Simulation summary

Q: What does r²SCAN molecular dynamics give for one impact of a neutral 25 eV He atom on clean (100)-oriented tungsten surface (incident along the normal, on a line that passes 1.29 Å from W at the top and 1.64 Å from W at the top, slab at 0 K, depths below the host's highest atom, negative above it) (remark: one trajectory, not a mean)?
A: The potential energy change at 12.5 fs is 10.51 eV, the potential energy change at 15.2 fs is 13.10 eV, the potential energy change at 27.4 fs is 9.73 eV, the potential energy change at 37.4 fs is 18.21 eV, the potential energy change at 38.9 fs is 10.81 eV and the potential energy change at 50 fs is 13.37 eV.

Q: What does r²SCAN molecular dynamics give for the recoil ejection of HfF from the surface of fluorinated monoclinic HfO2(001), with 7.6 bridging F per nm² (kick along the outward normal to the group HfF as a whole with ligands that it shared with its neighbours, which has 4 Hf-O, 1 Hf-F and 1 F-Hf bonds to the surface and whose Hf lies 1.13 Å below the highest atom, 1.06 nm² cell at 0 K, one trajectory after a recoil of 14.26 eV) (remark: may be off, as the trajectory didn't conserve energy well)?
A: The potential energy change at 184.87 fs is 9.96 eV and the potential energy change at 247.78 fs is 10.41 eV.